At the r2SCAN+rVV10 level, ordered Sr<sub>0.5</sub>Ca<sub>0.5</sub>Se (P4/mmm) shows an electrons per atom (filled shells, Se 4p) of 5.5 and a band centre from the valence band top (filled shells, Se 4p) of -1.35 eV. At the r2SCAN level, Ba<sub>4</sub>N<sub>12</sub>Te (R-3) shows an electrons per atom (filled shells, Ba 5p) of 6.0, a band centre from the Fermi level (filled shells, Ba 5p) of -14.11 eV, an electrons per atom (filled shells, N 2p) of 3.3, a band centre from the Fermi level (filled shells, N 2p) of -7.33 eV, an electrons per atom (filled shells, Te 5s) of 1.9 and a band centre from the Fermi level (filled shells, Te 5s) of -10.68 eV. At the r2SCAN+U level, AgCuVO4 (I-4) shows an electrons per atom (filled shells, Ag 4d) of 9.8, a band centre from the valence band top (filled shells, Ag 4d) of -1.96 eV, an electrons per atom (filled shells, Cu 3d) of 9.2, a band centre from the valence band top (filled shells, Cu 3d) of -4.07 eV, an electrons per atom (filled shells, V 3d) of 3.0 and a band centre from the valence band top (filled shells, V 3d) of -4.11 eV. At the r2SCAN level, Sr<sub>3</sub>RhIn<sub>3</sub>Sn<sub>2</sub> (P-62m) shows an electrons per atom (filled shells, Sn 5s) of 1.5, a band centre from the Fermi level (filled shells, Sn 5s) of -7.04 eV, an electrons per atom (filled shells, Sn 5p) of 3.4 and a band centre from the Fermi level (filled shells, Sn 5p) of -1.67 eV. According to r2SCAN, Ca2Pd5As2 (P4/mmm) has an electrons per atom (filled shells, Pd 4d) of 9.4, a band centre from the Fermi level (filled shells, Pd 4d) of -2.95 eV, an electrons per atom (filled shells, As 4s) of 1.6, a band centre from the Fermi level (filled shells, As 4s) of -11.94 eV, an electrons per atom (filled shells, As 4p) of 3.8 and a band centre from the Fermi level (filled shells, As 4p) of -4.21 eV. At the r2SCAN level, La<sub>2</sub>Ir<sub>3</sub>GaGe<sub>4</sub> (P-4m2) shows an electrons per atom (filled shells, La 5d) of 2.1, a band centre from the Fermi level (filled shells, La 5d) of -2.70 eV, an electrons per atom (filled shells, La 4f) of 0.2, a band centre from the Fermi level (filled shells, La 4f) of -1.77 eV, an electrons per atom (filled shells, Ir 5d) of 8.1 and a band centre from the Fermi level (filled shells, Ir 5d) of -2.68 eV. According to r2SCAN, Hf<sub>2</sub>Zr<sub>6</sub>Pd<sub>3</sub>Ag (P4/mmm) has an electrons per atom (filled shells, Hf 5d) of 2.9, a band centre from the Fermi level (filled shells, Hf 5d) of -1.94 eV, an electrons per atom (filled shells, Zr 4d) of 3.1, a band centre from the Fermi level (filled shells, Zr 4d) of -1.63 eV, an electrons per atom (filled shells, Pd 4d) of 9.2 and a band centre from the Fermi level (filled shells, Pd 4d) of -3.89 eV. At the r2SCAN level, KCoVS3 (P21/m) shows an electrons per atom (filled shells, S 3p) of 4.8 and a band centre from the Fermi level (filled shells, S 3p) of -3.58 eV.